First-principles data

At the r2SCAN meta-GGA level, TiRhSn (F-43m) shows a calculated band gap of 0.00 eV.
At the HSE06 hybrid DFT level, N2O3Zr3 (Cmcm, #63) shows a calculated band gap of 4.10 eV.
According to r2SCAN meta-GGA, NaNi2Se2 (P-3m1, #164) (remark: the magnetic order is undecided) has a net magnetization of 0.00 μB per atom.
At the r2SCAN+rVV10 level, the (100) surface of In2AsSe (P4/mmm) shows a surface energy σ of 0.64 J m-2.
According to RPBE, the (10-10) Fe3IrNb2 surface (P6_3/mmc, #194) (remark: on (10−10), next to Nb) has a RPBE activation energy for H2* dissociation of 0.14 eV and a DFT-RPBE transition state energy for dissociative chemisorption of H2 of -0.04 eV.
At the r2SCAN meta-GGA level, the (101) Hf5N5O2 surface (C2/m, #12) shows a vacuum work function of 3.61 eV.
At the r2SCAN meta-GGA level, the (10-10) surface of ZrN (P63/mmc) shows a vacuum work function of 3.11 eV. Experimentally, ZrN (Fm-3m) has a work function of 3.9 eV.
At the r2SCAN meta-GGA level, the (001) CuIn8Te16Y7 surface (Cm, #8) (remark: perhaps lowered by a distortion) shows a surface energy σ of 0.27 J m-2.
According to r2SCAN meta-GGA, Bi2Nb3S6 (P6_3/mcm, #193) has a shear elastic modulus of 27 GPa and an elastic modulus (E) of 73 GPa.
According to r2SCAN meta-GGA, C2Mg2TiZr3 (R3m, #160) has a shear elastic modulus of 50 GPa and an elastic modulus (E) of 127 GPa.
According to r2SCAN meta-GGA, the (121) Ag2AlCa6 surface (Immm, #71) has a surface energy σ of 0.65 J m-2.
According to r2SCAN meta-GGA, Co2Ga3La3 (Cmcm, #63) has a net magnetization of 0.00 μB per atom.
According to r2SCAN meta-GGA, the (100) surface of TlPaO3 (Pm-3m) (remark: may be polar) has a surface energy σ of 1.34 J m-2.
At the r2SCAN+rVV10 level, the (001) Cd2O7P2 surface (P-1, #2) shows an E_vac − E_CBM (semilocal DFT) of 4.46 eV and an IE (semilocal DFT) of 8.05 eV.
According to r2SCAN+D4, Li2C2N8·2H2O (P-1) has a shear elastic modulus of 12 GPa and an elastic modulus (E) of 32 GPa.
According to r2SCAN+rVV10, Ag2AlGaS4 (I-4, #82) has a shear elastic modulus of 18 GPa and an elastic modulus (E) of 51 GPa.
At the r2SCAN meta-GGA level, Fe5Pd7 (C2/m, #12) shows a largest local moment of 3.43 μB, a μ_0M_s of 1.24 T, an absolute value of the spin polarization at E_F of 61 % and an E(lowest non-FM order) − E(FM) of 31 meV per magnetic atom.
According to r2SCAN meta-GGA, Ag5Pd3 (R-3m, #166) has a shear elastic modulus of 42 GPa and an elastic modulus (E) of 114 GPa.
According to r2SCAN+rVV10, CrGa15Si8Te8 (C2, #5) has an E_f of -0.13 eV per atom.
At the r2SCAN meta-GGA level, MgNSc2 (R-3m, #166) shows a largest local moment of 0.15 μB, a μ_0M_s of 0.00 T, an absolute value of the spin polarization at E_F of 0.00 % and an E(lowest non-FM order) − E(FM) of -4 meV per magnetic atom.
According to the study of adsorption in HSE06 (starting from r2SCAN+rVV10's structures), the (0001) surface of Hf2N2S (P-3m1) (remark: at this coverage) has a hydrogen adsorption energy calculated with the HSE06 hybrid functional of 1.02 eV.
According to r2SCAN meta-GGA, Ca2NdO6Sb (P2_1/c, #14) has an average volume per atom of 13.7 Å3/atom.
At the r2SCAN meta-GGA level, Al2SiZr (I4/mmm, #139) shows an E_f of -0.47 eV per atom.
According to HSE06 hybrid DFT, CuO32Se8Te7 (P1, #1) has a calculated min. direct gap of 3.72 eV.